Formula & System & Theory & Mean basal-plane Born effective charge of N (⊥ c) [e] & Mean c-axis Born effective charge of N [e] \\
\hline
lithium- and tantalum-codoped wurtzite GaN, with 16.7% and 16.7% of cation sites occupied, respectively & stress-free, one quasi-random Ga32Li8Ta8N48 cell & r²SCAN+rVV10 & -2.67 & -2.91 \\